Calculated properties

Task: estimate the HSE06 ΔSCF on r²SCAN+rVV10 geometries result for an N atom (in Cl2H3HfN2; bonded to H, N and Hf; accepting an H bond from O) of the adsorbed product of the step O-HfCl3* + N2H4 → O-HfCl2(NHNH2)* + HCl (earlier: HfCl4 binds at O-H and loses Cl as HCl) on hydroxylated α-cristobalite SiO$_{2}$(101) (single silanols, 4.9 OH/nm²) (coverage 0.61 per nm²) (remark: not checked against measurements; the product may have lower forms).
Answer: N 1s BE shift (reference: N attached to N and 2 H in N$_{2}$H$_{4}$ vapor) -1.28 eV

Task: estimate the HSE06 ΔSCF on r²SCAN geometries result for the Ir interstitial in beta-Si$_{3}$N$_{4}$ (P6$_{3}$/m) (charge -1, atom: N with 3 Si at 1.73 to 1.82 Å and 1 Ir at 2.15 Å, 2.2 Å from the defect) (remark: such values missed their lab check).
Answer: N 1s core-level shift relative to the same site in the perfect crystal -0.24 eV and N 1s XPS chemical shift vs. the mean of all nitrogen sites in the defect-free crystal -0.14 eV